Within HSE06, MnTe (manganese monotelluride) [Pnma] is found to have a theoretical electronic band gap of 2.78 eV. In experiments on MnTe (hexagonal, P63/mmc), the optical gap is 1.35 eV (80 K, optical absorption).
Within r2SCAN, Sr$_{3}$Zn$_{9}$In$_{2}$ [Immm] is found to have an interband contribution to ε$_{2}$ at 3 eV of 9.4 and an interband contribution to ε$_{2}$ at 5 eV of 3.9.
C$_{7}$H$_{18}$N$_{2}$O$_{6}$ [P2$_{1}$] was studied in r2SCAN+rVV10 shifted to the HSE06 gap, where its static refractive index n(0) equals 1.54, its high-frequency dielectric constant ε$_{∞}$ equals 2.36, its refractive index n (λ = 589 nm) equals 1.55, its birefringence in the long-wavelength limit equals 0.071, its birefringence at 589 nm equals 0.076 and its Abbe no. equals 66.
Within r2SCAN+rVV10, Ba2TiS4 [I4/mmm] is found to have an electron occupation of the 5p subshell per barium atom of 6.0, a band center ε_5p − E$_{VBM}$ of occupied Ba states of -12.12 eV, an electron occupation of the 3d subshell per titanium atom of 2.6, an electron occupation of the 3p subshell per sulfur atom of 5.1 and a band center ε_3p − E$_{VBM}$ of occupied S states of -2.06 eV.